| compound | space group | method | remark | result |
|---|---|---|---|---|
| Li4Mn7O16 | R-3m | r²SCAN+U | the magnetic order is undecided | maximum atomic magnetic moment μ$_{max}$ 3.22 μ_B; volume magnetization μ$_{0M}$ 0.13 T; magnitude of the spin polarisation P at the Fermi energy 100 %; energy of the lowest non-ferromagnetic order relative to the ferromagnetic state -1 meV per magnetic atom |
| Fe$_6$MoSn$_4$ | I4/mmm | r2SCAN meta-GGA | - | maximum atomic magnetic moment μ$_{max}$ 2.85 μ_B; volume magnetization μ$_{0M}$ 0.00 T; magnitude of the spin polarisation P at the Fermi energy 0.00 %; energy of the lowest non-ferromagnetic order relative to the ferromagnetic state -8 meV per magnetic atom |
| Na3Cu4O8 | P-1 | r2SCAN meta-GGA | - | maximum atomic magnetic moment μ$_{max}$ 0.13 μ_B; volume magnetization μ$_{0M}$ 0.07 T; magnitude of the spin polarisation P at the Fermi energy 92 % |
| Au$_3$Cu$_4$O$_{12}$Pb | Im-3 | r2SCAN meta-GGA | - | maximum atomic magnetic moment μ$_{max}$ 0.74 μ_B; volume magnetization μ$_{0M}$ 0.00 T; magnitude of the spin polarisation P at the Fermi energy 0.00 %; energy of the lowest non-ferromagnetic order relative to the ferromagnetic state -95 meV per magnetic atom |